Calculated properties

Calculations on a surface Hf atom (bonded to 6 O and H; 3.0 Å below the adsorbate-free surface's top heavy atom) beside intact adsorbed SiH3Cl on a-HfO2 with OH coverage of 6.7 nm⁻² (at a coverage of 0.84/nm²) with PBEsol ΔSCF on r²SCAN+rVV10 geometries (remark: its lab check passed, but had no case like this; one small patch, and a learned potential made the glass; its calibration, in a metal, may not carry over; at best metastable, as a reacted form is lower; less sure for a transition metal in a compound) yield a core-level Hf 4f7/2 binding energy (from the vacuum level of the adsorbate-free surface, calibrated to one measured line) of 20.41 eV.